Simulation summary

Crystal, System, Theory, Work function φ [eV]
TaSnSe4, ultrathin sheet, r²SCAN, 5.4
WTaTe4, ultrathin sheet, PBE, 4.8